Simulation summary

Ca2Mg2CdO5 in Immm, no. 71 / DFT (PBEsol) / mean electron mass 0.33 electron masses
orthorhombic Sb2Se3 in Pnma, no. 62, nanosheet, 1 layer / TPSS / mean electron mass 0.13 electron masses
Pb3SiGe2Cl18 in R32, no. 155 / DFT-LDA (remark: doubtful) / mean electron mass 2.09 electron masses
HfGeSi2N4O2 in P1, no. 1 / DFT-LDA (remark: doubtful) / mean electron mass 0.87 electron masses
LaLu3Zr4O14 in R-3m / DFT (PBEsol) / mean electron mass 0.58 electron masses
Y3AlIn2N6 in P3m1, no. 156 / DFT (PBE) / mean electron mass 0.19 electron masses
AlInGa2O6 in R3, no. 146 / WC / mean electron mass 0.25 electron masses
Mg2ZnHgSeTe3 in Aem2, no. 39 / mBJ / mean electron mass 0.19 electron masses
ScInO3 in R3c, no. 161 / DFT (PBEsol) / mean electron mass 0.39 electron masses
AlIn3O6 in R3, no. 146 / PBEsol+D3 / mean electron mass 0.21 electron masses
Hf3VO8 in Cm, no. 8 / DFT (PBE) (remark: doubtful) / mean electron mass 4.63 electron masses
ZnCdHg10Te12 in P1 / DFT (PBEsol) / mean electron mass 0.38 electron masses
TiPtSi in F-43m, no. 216 / TASK / mean electron mass 0.55 electron masses
CdI2-type MgI2 in P-3m1, no. 164, nanosheet, 3 layers / DFT-LDA (remark: doubtful: differences from other cells or methods may come from unequal k-meshes, smearings or other settings) / mean electron mass 0.55 electron masses
2H-WSSe, nanosheet, 2 layers / r2SCAN+D3(BJ) / mean electron mass 0.33 electron masses
CdCN2 in C2/m, no. 12 / DFT-LDA (remark: doubtful) / mean electron mass 0.69 electron masses
GeSb2Se4 in R3m, no. 160 / rev-vdW-DF2 (remark: doubtful: the gap is so narrow that the bands may be inverted) / mean electron mass 0.16 electron masses
SnZnS2 in R3m, no. 160 / rev-vdW-DF2 (remark: doubtful) / mean electron mass 0.47 electron masses
ZrSnSi2SO7 in Cm, no. 8 / r2SCAN meta-GGA / mean electron mass 0.58 electron masses
Cs5AgS3 in P-62m / DFT (PBEsol) / mean electron mass 0.35 electron masses
Mg2ZnCd3SSe5 in P3m1 / PBE+D3(BJ) / mean electron mass 0.12 electron masses
InGaS2 in R3m / DFT-LDA / mean electron mass 0.15 electron masses
MgZn4S3O2 in Imm2, no. 44 / r2SCAN+D3(BJ)-ATM / mean electron mass 0.22 electron masses
SrMgO4 in P21/c, no. 14 / DFT (PBE) / mean electron mass 1.19 electron masses
Mg3ZnSi2O8 in P-3m1 / mBJ / mean electron mass 0.46 electron masses
BaSrHfZrO6 in P2/m / r2SCAN meta-GGA (remark: doubtful: the result may have an error that comes from the set-up or the analysis) / mean electron mass 0.54 electron masses
ScAl2InO6 in Cm, no. 8 / DFT-LDA / mean electron mass 0.46 electron masses
α-MoO3 in Pnma, sheet, 2 layers / rev-vdW-DF2 / mean electron mass 0.61 electron masses
Zn5SeTe4 in I-4, no. 82 / DFT (PBEsol) / mean electron mass 0.08 electron masses
SnGeS4 in P2/m, no. 10, nanosheet, 2 layers / PBE+D3(BJ) / mean electron mass 0.40 electron masses
MgZnSnO4 in Imma, no. 74 / DFT (PBEsol) / mean electron mass 0.22 electron masses
tetragonal perovskite SrHfO3 / DFT-LDA / mean electron mass 0.61 electron masses